- TiZrSe₃Te, atomically thin sheet: DFT (r2SCAN) electronic density of states near the Fermi level (within about 0.2 eV) 0.208 states/eV per atom
- trigonal AlInPSb in No. 156, -3% biaxial strain in the (11-20) plane, other dimensions held: DFT (PBE) electronic density of states near the Fermi level (within about 0.2 eV) 0.093 states/eV per atom, E_strained − E_unstrained 20.34 meV per atom, mean biaxial stress (tension positive) -4.056 GPa
- cubic Sn₄Ge₃C in No. 215: DFT (PBE) electronic density of states near the Fermi level (within about 0.2 eV) 0.098 states/eV per atom
- hexagonal Mo₂NbCN₂ in No. 187, +1% biaxial strain in the (11-20) plane: DFT (r2SCAN) electronic density of states near the Fermi level (within about 0.2 eV) 0.287 states/eV per atom
- CdI2-type iron dibromide, on the lattice of CoBr2: DFT (LDA) electronic density of states near the Fermi level (within about 0.2 eV) 1.271 states/eV per atom, Fermi-surface average of vF 0.823 10⁵ m/s, spin polarization ratio near the Fermi energy -100 %, maximum spin magnetic moment on a single atom 3.328 μB [experiment: unstrained FeBr2 (CdI2 type, P-3m1): ordered moment 4.4 μB (for Fe, extrapolated to 0 K)]
- NbVSi2 in Pmmm: DFT (PBE) electronic density of states near the Fermi level (within about 0.2 eV) 0.641 states/eV per atom, Fermi-surface average of vF 4.952 10⁵ m/s, polycrystalline shear modulus in the Voigt-Reuss-Hill approximation 76.61 GPa, Hill-averaged Young's modulus 199.0 GPa, Poisson's ratio (Voigt–Reuss–Hill average) 0.299, longitudinal sound speed in the polycrystalline material 6.834 km s⁻¹
- tetragonal NiPdBaAs₂ in No. 119, -1% biaxial strain in the (110) plane: DFT (PBEsol) electronic density of states near the Fermi level (within about 0.2 eV) 0.687 states/eV per atom, E_strained − E_unstrained 0.679 meV per atom, mean biaxial stress (tension positive) -0.689 GPa
- tetragonal AlPtCuTi in No. 99: DFT (LDA) electronic density of states near the Fermi level (within about 0.2 eV) 0.730 states/eV per atom, Fermi-surface average of vF 3.476 10⁵ m/s
- tetragonal Bi₄Cu₂CaSr in No. 99: DFT (LDA) (remark: doubtful) electronic density of states near the Fermi level (within about 0.2 eV) 0.428 states/eV per atom
- orthorhombic Cu₃Zn₂Ca in No. 65, +3% uniaxial strain along [100]: revPBE (remark: doubtful: the k-mesh, or the interpolation on it, may be too coarse) electronic density of states near the Fermi level (within about 0.2 eV) 0.441 states/eV per atom
- cubic Si₄GeC₃ in No. 215, -2% biaxial strain in the (001) plane: DFT (PBE) electronic density of states near the Fermi level (within about 0.2 eV) 0.117 states/eV per atom, E_strained − E_unstrained 9.515 meV per atom, mean biaxial stress (tension positive) -6.148 GPa
- trigonal InAuTe₂ in No. 156: DFT (PBE) electronic density of states near the Fermi level (within about 0.2 eV) 0.235 states/eV per atom
- hexagonal AuMnP in No. 189: DFT (LDA) electronic density of states near the Fermi level (within about 0.2 eV) 0.764 states/eV per atom, spin polarization ratio near the Fermi energy -29.50 %, maximum spin magnetic moment on a single atom 3.038 μB
- rocksalt yttrium monoantimonide, on the lattice of YBi: DFT (PBEsol) electronic density of states near the Fermi level (within about 0.2 eV) 0.144 states/eV per atom
- VRuSi in F-43m, on the lattice of VNiSi: DFT (r2SCAN) electronic density of states near the Fermi level (within about 0.2 eV) 1.226 states/eV per atom, Fermi-surface average of vF 2.786 10⁵ m/s
- rhombohedral TiVCN in No. 160, +1% uniaxial strain along [1-100]: RPBE electronic density of states near the Fermi level (within about 0.2 eV) 0.419 states/eV per atom, Fermi-surface average of vF 4.336 10⁵ m/s